DFT results

With r2SCAN, we obtain for Ag2AsO8PSr2 (Amm2, #38) a lowest optical phonon at the zone centre (negative if imaginary) of 33.55 cm⁻¹, a mean electronic relative permittivity of 3.294 and a long-wavelength refractive index (mean over directions) of 1.815.
With PET-MAD-S 1.6 (machine-learned potential), we obtain for AgLiSe (P6_3/mmc, #194) a lowest optical phonon at the zone centre (negative if imaginary) of -79.36 cm⁻¹.